Simulation summary

crystal, space group, case, functional, E_form [eV atom⁻¹]
Ti15WS32, R-3m, no spin, r2SCANh, -1.45
Mn5Co3, Cmmm, -, OFR2, -0.10